amorphous In-Ga oxide (In:Ga = 1:5), Ga atom (bonded to 4 O at 1.78 to 1.94 Å), defect-free, quenched sample 6 / HSE06 on r2SCAN geometries (remark: such values missed their lab check; a learned potential made the glass; the sign means little, as η is near 1) / quadrupole coupling C_Q of ⁷¹Ga -18.0 MHz
amorphous InGaZnO4 of low density (5.53 g/cm³), Ga atom (bonded to 4 O; 3.87 Å from the defect) at an O vacancy with one H 4.3 Å away (charge +1; as H on metal; the missing O was bonded to 3 Ga and 1 Zn; the metals nearest to the vacant site are Ga at 2.1 Å, Zn at 2.2 Å, Ga at 2.4 Å, Ga at 2.5 Å and Ga at 3.1 Å) / LAK on r2SCAN geometries (remark: such values missed their lab check; a learned potential made the glass; the structure isn't a minimum in HSE06) / quadrupole coupling C_Q of ⁷¹Ga 15.8 MHz
amorphous Ga-Zn oxide (Ga:Zn = 5:1), Ga atom (bonded to 4 O; 2.21 Å from the defect) at an O vacancy with one H 2.0 Å away (charge -1; as H on metal; the missing O was bonded to 3 Ga; the metals nearest to the vacant site are Ga at 1.2 Å, Ga at 1.5 Å, Ga at 2.9 Å, Ga at 3.3 Å and Ga at 3.5 Å) / HSE06 on r2SCAN geometries (remark: such values missed their lab check; a learned potential made the glass; metals trap two of the electrons; includes a lasting rearrangement of the glass) / quadrupole coupling C_Q of ⁷¹Ga -16.5 MHz
amorphous In-Ga-O with In:Ga = 1:2, Ga atom (bonded to 5 O; 3.84 Å from the defect) at an O vacancy (charge 0; the missing O was bonded to 3 Ga; nearest metals Ga at 1.6 Å, Ga at 2.0 Å, Ga at 2.1 Å, In at 3.3 Å and Ga at 3.4 Å) / r2SCAN (remark: such values missed their lab check; a learned potential made the glass; includes a lasting rearrangement of the glass) / quadrupole coupling C_Q of ⁷¹Ga -9.0 MHz / field-gradient asymmetry η 0.37
amorphous InGaZnO_x (In/Ga/Zn molar ratio 1/4/1), Ga atom (bonded to 5 O; 2.72 Å from the defect) at interstitial H (charge -1; as a hydroxyl; nearest metals Ga at 2.5 Å, Ga at 2.5 Å, Ga at 2.7 Å, Ga at 2.9 Å and Zn at 2.9 Å) / HSE06 on r2SCAN geometries (remark: such values missed their lab check; a learned potential made the glass; metals trap two of the electrons, and in HSE06 such forms are almost never as stable as charge +1; includes a lasting rearrangement of the glass) / quadrupole coupling C_Q of ⁷¹Ga -14.2 MHz
amorphous Ga-Zn oxide (Ga:Zn = 1:2), Ga atom (bonded to 4 O; 2.40 Å from the defect) at interstitial H (charge +1; as a hydroxyl; nearest metals Zn at 2.4 Å, Ga at 2.4 Å, Zn at 2.5 Å, Zn at 2.7 Å and Ga at 2.9 Å) / HSE06 on r2SCAN geometries (remark: such values missed their lab check; a learned potential made the glass) / quadrupole coupling C_Q of ⁷¹Ga -22.8 MHz
amorphous Ga-Zn-O with Ga:Zn = 1:1, Ga atom (bonded to 4 O; to 5 O without the defect; 2.96 Å from the defect) at an O vacancy holding two H (charge +2; as one H on metal and a hydroxyl; the missing O was bonded to 2 Ga and 1 Zn; nearest metals Ga at 1.5 Å, Zn at 2.4 Å, Ga at 2.5 Å, Zn at 3.1 Å and Zn at 3.3 Å) / LAK on r2SCAN geometries (remark: such values missed their lab check; a learned potential made the glass) / quadrupole coupling C_Q of ⁷¹Ga -28.5 MHz
amorphous In-Ga-Zn oxide (In:Ga:Zn = 1:3:6), Ga atom (bonded to 4 O at 1.85 to 1.91 Å), defect-free, quenched sample 6 / r2SCAN (remark: such values missed their lab check; a learned potential made the glass) / quadrupole coupling C_Q of ⁷¹Ga 27.9 MHz / field-gradient asymmetry η 0.37
amorphous InGaZnO_x (In/Ga/Zn molar ratio 3/2/1), Ga atom (bonded to 4 O at 1.82 to 1.87 Å) (the lower in coupling of 2 such), pristine structure from quench run 6 / r2SCAN (remark: such values missed their lab check; a learned potential made the glass; the sign means little, as η is near 1) / quadrupole coupling C_Q of ⁷¹Ga 10.3 MHz / field-gradient asymmetry η 0.95
amorphous In-Ga-Zn oxide (In:Ga:Zn = 1:1:2), Ga atom (bonded to 4 O; 3.41 Å from the defect) at an O vacancy holding one H (charge +1; as H on metal; the missing O was bonded to 1 In and 2 Zn; nearest metals Zn at 1.9 Å, Zn at 1.9 Å, In at 2.8 Å, Ga at 3.2 Å and Ga at 3.4 Å) / LAK on r2SCAN geometries (remark: such values missed their lab check; a learned potential made the glass) / quadrupole coupling C_Q of ⁷¹Ga -8.8 MHz
amorphous In-Ga-O with In:Ga = 1:1, Ga atom (bonded to 5 O; to 4 O without the defect; 3.68 Å from the defect) at an O vacancy holding one H (charge -1; as H on metal; the missing O was bonded to 3 In and 1 Ga; nearest metals Ga at 1.9 Å, In at 2.4 Å, In at 2.6 Å, In at 2.7 Å and In at 3.1 Å) / r2SCAN (remark: such values missed their lab check; a learned potential made the glass; it may ionize in a larger cell; metals trap two of the electrons, and in HSE06 such forms are almost never as stable as charge +1; includes a lasting rearrangement of the glass; the sign means little, as η is near 1) / quadrupole coupling C_Q of ⁷¹Ga 18.3 MHz / field-gradient asymmetry η 0.92
amorphous Ga₂O₃, Ga atom (bonded to 4 O; 3.43 Å from the defect) at an O vacancy holding one H (charge -1; as H on metal; the missing O was bonded to 3 Ga; nearest metals Ga at 1.4 Å, Ga at 1.7 Å, Ga at 2.1 Å, Ga at 3.1 Å and Ga at 3.5 Å) / LAK on r2SCAN geometries (remark: such values missed their lab check; a learned potential made the glass; metals trap two of the electrons) / quadrupole coupling C_Q of ⁷¹Ga 9.6 MHz
amorphous Ga-Zn-O with Ga:Zn = 2:1, Ga atom (bonded to 4 O; 2.06 Å from the defect) at an O vacancy (charge +2; the missing O was bonded to 3 Ga; nearest metals Ga at 1.9 Å, Ga at 1.9 Å, Ga at 2.1 Å, Ga at 3.2 Å and Zn at 3.5 Å) / LAK on r2SCAN geometries (remark: such values missed their lab check; a learned potential made the glass; includes a lasting rearrangement of the glass; the sign means little, as η is near 1) / quadrupole coupling C_Q of ⁷¹Ga -18.7 MHz
amorphous InGaZnO_x (In/Ga/Zn molar ratio 2/3/1), Ga atom (bonded to 4 O; 3.83 Å from the defect) at an O vacancy holding two H (charge +2; as one H on metal and a hydroxyl; the missing O was bonded to 2 In and 2 Ga; nearest metals Ga at 1.9 Å, Ga at 2.4 Å, In at 2.5 Å, In at 3.0 Å and In at 3.4 Å) / HSE06 on r2SCAN geometries (remark: such values missed their lab check; a learned potential made the glass) / quadrupole coupling C_Q of ⁷¹Ga -20.6 MHz
amorphous In-Ga-Zn oxide (In:Ga:Zn = 1:3:2), Ga atom (bonded to 5 O; 2.43 Å from the defect) at an O vacancy (charge +2; the missing O was bonded to 1 In and 2 Ga; nearest metals In at 2.2 Å, Ga at 2.4 Å, Ga at 2.8 Å, Ga at 2.9 Å and Zn at 3.0 Å) / LAK on r2SCAN geometries (remark: such values missed their lab check; a learned potential made the glass) / quadrupole coupling C_Q of ⁷¹Ga 22.9 MHz
amorphous In-Ga-O with In:Ga = 2:1, Ga atom (bonded to 4 O; to 5 O without the defect; 3.80 Å from the defect) at interstitial H (charge -1; as a hydroxyl; nearest metals In at 2.4 Å, In at 2.5 Å, In at 2.5 Å, In at 2.6 Å and Ga at 3.0 Å) / LAK on r2SCAN geometries (remark: such values missed their lab check; a learned potential made the glass; metals trap two of the electrons, and in HSE06 such forms are almost never as stable as charge +1; includes a lasting rearrangement of the glass; the sign means little, as η is near 1) / quadrupole coupling C_Q of ⁷¹Ga 17.8 MHz